Simulation summary

According to r²SCAN with HSE06 band edges, vanadium disilicide in contact with gallium nitride (000-1) (remark: this method failed its lab check) has a Schottky barrier to the conduction band of 0.17 eV and a Schottky barrier to the valence band of 2.98 eV.
At the r²SCAN with HSE06 band edges level, the amorphous alumina–crystalline W3Tl interface, with 4.5 interfacial O atoms per nm² (remark: a learned potential made the glass; doubtful) shows a Schottky barrier to the valence band of 3.807 eV.
At the r²SCAN+rVV10 level, a tantalum(110)/germanium dioxide (101) (rutile structure) stack shows an interface spacing of 1.53 Å.
At the r²SCAN+rVV10 level, Fdd2 Sr3As4(010) on Pm-3m SrTiO3(110) shows an ideal work of separation (W_sep) of 1.11 J/m², a shortest nearest-neighbor distance across the interface of 2.28 Å and an interface dipole Δ of -0.39 eV.
At the r²SCAN+rVV10 with HSE06 band edges level, 1L-PtSe2/palladium(110) (remark: this method failed a lab check: a barrier's change between two contacts, against spectra) shows a Schottky barrier to the conduction band of 1.113 eV and a Schottky barrier to the valence band of 0.628 eV.
At the a dielectric-dependent hybrid+SOC level, the β-Ga2O3/β-AlGaO3 heterojunction, coherently strained to (−201)-oriented β-AlIn0.25Ga0.75O3 shows a conduction-band offset (β-AlGaO3 minus β-Ga2O3) of 0.855 eV, a calculated band gap Eg of β-Ga2O3 of 5.101 eV and a calculated band gap Eg of β-AlGaO3 of 6.120 eV.
According to DFT (r2SCAN), SrSi on Si(110), with segregated Te has an interface energy of 0.12 J/m².
According to r²SCAN+rVV10 with HSE06 band edges, the hexagonal niobium diboride (10-11)/rhombohedral gallium oxide (0001) interface (remark: this method failed a lab check: a barrier's change between two metals on one substrate) has a Schottky barrier to the conduction band of 1.55 eV and a Schottky barrier to the valence band of 3.09 eV.
According to r²SCAN+rVV10, an orthorhombic strontium hydride (001)/trigonal zirconium diselenide (0001) stack has an ideal work of separation (W_sep) of 0.46 J/m², a shortest nearest-neighbor distance across the interface of 3.14 Å and an interface dipole Δ of -0.71 eV.
At the r²SCAN+rVV10 level, P-4m2 InGaAs2(001) [zincblende (100)] on I-42d ZnSnP2(100), fit 2 shows a distance between the closest film and substrate atoms of 2.36 Å.
According to r²SCAN+rVV10, a hexagonal sodium peroxide (10-10)/cubic carbon(110) stack has a shortest nearest-neighbor distance across the interface of 1.46 Å.
According to HSE06+SOC, the AlSb0.625As0.375/Al0.75Ga0.25As0.1875Sb0.8125 heterojunction, coherently strained to (001)-oriented GaSb has a conduction-band offset (Al0.75Ga0.25As0.1875Sb0.8125 minus AlSb0.625As0.375) of 0.173 eV, a valence-band offset (AlSb0.625As0.375 minus Al0.75Ga0.25As0.1875Sb0.8125) of -0.150 eV, a calculated band gap Eg of AlSb0.625As0.375 of 1.326 eV and a calculated band gap Eg of Al0.75Ga0.25As0.1875Sb0.8125 of 1.349 eV.
At the hybrid DFT (HSE06) level, Si0.5Ge0.5 on (111) Si with Te substitution for either Ge or Si at the interface (impurity sheet density 1.95×10¹⁴ cm⁻²) (remark: the alloy is an ordered stand-in) shows a segregation energy relative to bulk silicon of -0.05 eV, a dopant energy at the interface relative to that in bulk Si0.5Ge0.5 of -0.12 eV and a partitioning energy (bulk Si0.5Ge0.5 minus bulk Si) of 0.07 eV.
According to DFT (r2SCAN), TiC contact, (111) face, on the (0001) face of 4H-SiC, with nickel on titanium sites at the interface (impurity sheet density 3.05×10¹⁴ cm⁻²) (remark: a lone dopant may differ; an idealized interface; this method failed its lab check on Si and Ge) has an energy on the Ti site in the first atomic layer of TiC relative to the main interface site of 0.00 eV and a dopant energy on the Ti sublattice deep inside TiC, relative to the primary interface site of 2.11 eV.
At the r²SCAN+rVV10 with HSE06 band edges level, a PtSTe/MoTeS van der Waals heterostructure shows a conduction-band offset (PtSTe minus MoTeS) of 0.805 eV.
At the DFT (r2SCAN) level, the amorphous zirconia–crystalline MoNi interface, with 7 interfacial O atoms per nm² (remark: a learned potential made the glass; this method failed its lab check) shows an eWF of 4.557 eV.
According to r²SCAN+rVV10 with HSE06 band edges, P4/nmm Ta2Se(001) on Fdd2 Ag2O3(010) (remark: this method failed a lab check: a barrier's change between two metals on one substrate) has a Schottky barrier to the conduction band of 0.20 eV and a Schottky barrier to the valence band of 1.50 eV.
According to r²SCAN+rVV10, a trigonal silver subfluoride (10-10)/trigonal ditantalum nitride (11-2-1) stack has an ideal work of separation (W_sep) of 2.92 J/m², a shortest nearest-neighbor distance across the interface of 1.97 Å and a contact potential difference Φ(Ag2F) − Φ(Ta2N) of 0.60 eV.
According to r²SCAN+rVV10, a trigonal germanium dioxide (10-10)/hexagonal copper aluminum oxide (11-20) stack has an ideal work of separation (W_sep) of 2.27 J/m², a shortest nearest-neighbor distance across the interface of 1.78 Å and an interface dipole Δ of 0.90 eV.
At the r²SCAN+rVV10 level, a trigonal silicon nitride (10-10)/cubic rhodium(110) stack (remark: this method missed its lab check) shows a clamped-ion relative permittivity of the film in the thickness direction of 4.07.
According to DFT (r2SCAN), VNi3 in contact with gallium phosphide (001) has an interface energy of 0.80 J/m².
At the DFT (r2SCAN) level, the Si0.5Ge0.5/Ge(001) heterojunction with an interfacial Ge or Si atom replaced by Bi (impurity sheet density 0.78×10¹⁴ cm⁻²) (remark: the alloy is an ordered stand-in) shows a segregation energy relative to bulk germanium of -0.06 eV and a dopant energy at the interface relative to that in bulk Si0.5Ge0.5 of 0.03 eV.
According to r²SCAN+rVV10 with HSE06 band edges, the cubic TiTc(100)/cubic yttrium dititanate (100) interface (remark: this method failed a lab check: a barrier's change between two metals on one substrate) has a Schottky barrier to the conduction band of 0.81 eV and a Schottky barrier to the valence band of 3.69 eV.
According to r²SCAN+rVV10, I4/mmm Pt2Si(100) on Pna21 ZnSiN2(100) (remark: this method failed a lab check: work of separation) has an ideal work of separation (W_sep) of 2.14 J/m².